{"formula": "monoclinic Br4I2IrLi2", "sg": "C2/m", "xc": "rVV10", "mean density of states in a window of roughly ±0.4 eV centred on EF [states/eV per atom]": 0.598, "Hill shear modulus [GPa]": 6.51, "aggregate Young's modulus Y (VRH) [GPa]": 17.62, "highest Gamma-point phonon wavenumber of the calculated cell [cm-1]": 276.9, "mixing enthalpy with respect to P-31m Li2IrBr6 and P-31m Li2IrI6 [meV atom⁻¹]": -2.481, "polycrystalline Poisson's ratio ν (Hill average)": 0.354}